Computed values

Within rev-vdW-DF2, Sn_3 cluster on monolayer MoS2 (adsorption only, no surface reaction) (remark: the same calculation in r2SCAN+rVV10 missed its lab check) is found to have an energy of the heaped or upright form less the flat-lying form of 0.33 eV.